Calculated properties

Q: What does r2SCAN give for hexagonal NiCo5Ge3 in No. 193 (under an applied pressure of 2 GPa)?
A: The total magnetic moment per atom is 0.29 μB per atom.

Q: What does PBEsol give for tetragonal Mn2Mo3Pt2Ni3 in No. 123 (under biaxial strain of -1% in the (110) plane) (remark: doubtful: a reported test of magnetic order or of stability may not show what is said of it)?
A: The total magnetic moment per atom is 0.75 μB per atom.

Q: What does r2SCAN give for orthorhombic Fe2CoPd in No. 65 (under biaxial strain of +0.5% in the (001) plane)?
A: The total magnetic moment per atom is 1.99 μB per atom.

Task: estimate the WC result for orthorhombic Co4AgCu in No. 38.
Answer: total magnetic moment per atom 1.13 μB per atom

Task: estimate the WC result for cubic Laves phase EuRh2 (under biaxial strain of -3.6% in the (001) plane).
Answer: total magnetic moment per atom 2.10 μB per atom

Q: What does AM05 give for tetragonal RuPt4Ni3 in No. 139?
A: The total magnetic moment per atom is 0.33 μB per atom.

Task: estimate the PBEsol result for cubic TbPt4Au in No. 216 (cell parameters taken from TbNi4Au).
Answer: total magnetic moment per atom 1.05 μB per atom

Q: What does LDA give for trigonal Fe2Al in No. 164?
A: The total magnetic moment per atom is 1.23 μB per atom.

Q: What does optB88-vdW give for NaCl-type neptunium bismuthide?
A: The total magnetic moment per atom is 1.99 μB per atom.

Task: estimate the WC result for half-Heusler TbNiBi.
Answer: total magnetic moment per atom 1.99 μB per atom

Task: estimate the PBEsol result for tetragonal CaCoSb2 in No. 129 (under an applied pressure of 6 GPa).
Answer: total magnetic moment per atom 0.13 μB per atom

Q: What does HSE06 give for Sr2Mn3Bi2O2 in I4/mmm (spins alternating (100) planes)?
A: The total magnetic moment per atom is 0.00 μB per atom.